Simulation summary

Compound	Space group	Case	Theory	Result
Mg3BN3	P-6m2	-	HSE06	calculated band gap 2.55 eV
Be2 K1 Na1 Sb2	P-6m2	temperature: 300, grain: 50	r2SCAN	phonon thermal conductivity κ_ph in the direction where it is highest, from the Boltzmann equation with r2SCAN at 300 K 7.78 W/m·K; isotropic average of the lattice thermal conductivity tensor at 300 K without isotopic disorder (phonon Boltzmann equation, r2SCAN meta-GGA) 5.57 W/m·K; four-phonon scattering fraction for heat-carrying modes at 300 K from the Boltzmann transport equation with r2SCAN 27 %; phonon mean free path at 50% cumulative lattice thermal conductivity at 300 K (BTE, r2SCAN) 25.6 nm; ratio of polycrystalline to single-crystal lattice thermal conductivity for 50 nm grains at 300 K in r2SCAN 58 %
InAlSiS4	I222	-	r2SCAN	calculated Kane energy E_P of the lowest direct interband transition 0.68 eV
Ge1 Li2 Te3	Cmc2₁	-	HSE06	ΔE_f -0.61 eV/atom